[HSE06 hybrid DFT] Sb3ScSe4Te2, sheet (remark: doubtful): IP = 5.98 eV
[HSE06 hybrid DFT] Pd4Rh (R-3m): density of electronic states g(E) within roughly 0.2 eV on either side of the Fermi level = 1.118 states/eV per atom
[sX-LDA] AgAs2 (P21/c), (001) surface, 15.4 Å film (remark: doubtful: it includes the strain energy of another functional's geometry): surface energy per unit area = 0.95 J/m2
[r2SCAN meta-GGA] As2LaZn2, (10-11) film, about 10 Å thick (on the ordered crystal's own axes), with Mg for the outermost Zn: theoretical energy gap = 0.00 eV
[MACE-MPA-0 (machine-learned potential)] CoSn (10-10) surface (P6_3/mmc), 13.3 Å film: surface energy per unit area = 1.14 J/m2
[DFT-LDA] ScNiAl (P31m), neutral Ni vacancy (6-fold site), 27-atom cell, from the pure elements (remark: doubtful: it includes the strain energy of another functional's geometry): defect formation energy = 1.42 eV
[r2SCAN meta-GGA] Mo2N6TiZr3 (P-1), neutral Mo on the Zr site (site 2 of 2), 36-atom cell: density of electronic states g(E) within roughly 0.4 eV on either side of the Fermi level = 0.379 states/eV per atom
[r2SCAN meta-GGA] Ba3In2O4S2 (101) surface (I4/mmm), 4.2 Å film: E_vac − E_CBM = 3.58 eV
[GGA-PBEsol] Al3Fe4Si (110) surface (P4/mmm), 9.9 Å film: magnetic moment per atom = 0.45 Bohr magnetons per atom
[r2SCAN meta-GGA] B6CNa (Amm2): bulk modulus K = 192 GPa
[GGA-PBEsol] IrPt4Sc5 (110) surface (P4/mmm), 9.3 Å film: density of electronic states g(E) within roughly 0.2 eV on either side of the Fermi level = 0.458 states/eV per atom
[DFT-LDA] Mn2As (F-43m), (110) surface, 3.9 Å film (remark: doubtful): work function φ = 4.68 eV